When Mg_2 cluster on the clean W-terminated WC(0001) surface (lowest-energy structure found, unreacted with the surface) is calculated with DFT-PBEsol (remark: the same calculation in r2SCAN+rVV10 missed its lab check), the binding energy per atom against isolated adatoms (positive if bound) is 0.13 eV, the energy to detach one atom as an isolated adatom is 0.26 eV, the energy per atom relative to the bulk metal is -0.23 eV and the binding energy per atom against free atoms (positive if bound) is 1.95 eV.